Simulation summary

tetragonal Ba<sub>2</sub>ZnSi<sub>2</sub>O<sub>7</sub> [No. 113]; r2SCAN meta-GGA; ρ: 4.62 g/cm3; formation energy with respect to competing phases: -14 meV per atom; cohesive energy (E<sub>coh</sub>): 5.87 eV per atom; vs experiment: Ba2ZnSi2O7 (C2/c): density = 4.75 g/cm³ (Eu-doped)
monoclinic Cs<sub>2</sub>GeSe<sub>3</sub> [No. 12]; r²SCAN+rVV10; ρ: 4.31 g/cm3; formation energy with respect to competing phases: -33 meV per atom; cohesive energy (E<sub>coh</sub>): 3.36 eV per atom; vs experiment: Cs2GeSe3 (monoclinic): density = 4.248 g/cm³ (X-ray density)